First-principles data

| Crystal | Symmetry | System | Method | Remark | Highest spin magnetic moment among all atomic sites [Bohr magnetons] |
|---|---|---|---|---|---|
| KCr5S8 | C2/m | - | LDA | not the ground state | 3.235 |
| RbCo₃O₆ | - | slab model of the (010) surface, ~13 Å thick, indexed on the ordered crystal's axes | HSE12 | - | 2.549 |
| LiCrSe₂ | R-3m | (11-20) surface, d_slab = 11.0 Å | HISS | - | 3.243 |
| cupric molybdate-III | P-1 | - | SOGGA | not the ground state; doubtful | 0.046 |